## orthorhombic WCrV2 [Imm2]
SevenNet-l3i5 (machine-learned potential) results
energy relative to the composition-weighted average of V3W and Cr3W in their Immm forms: -25.08 meV per atom